Simulation summary

| Crystal | Symmetry | Theory | Remark | Result |
|---|---|---|---|---|
| BiHgAs | R3m, No. 160 | PET-OMat-S (machine-learned potential) | doubtful: it relaxed to a cell whose proportions differ from the given one's by over 8%; without LO-TO splitting | top zone-centre optical mode 197 cm-1 |
| Sn3Cd2O8 | C2/m, No. 12 | SevenNet-0 (machine-learned potential) | - | incompressibility 99 GPa |
| Sn2CN4 | Aea2, No. 41 | DFT (PBEsol) | - | wavenumber of the lowest-lying optical phonon at the Brillouin zone centre (negative if imaginary) 37.04 cm-1; one-third of the trace of the high-frequency dielectric tensor 4.475; n∞ (orientational average) 2.115 |
| SrBiSbSnO6 | R3, No. 146 | r2SCAN meta-GGA | - | electron effective mass m* 0.91 mₑ |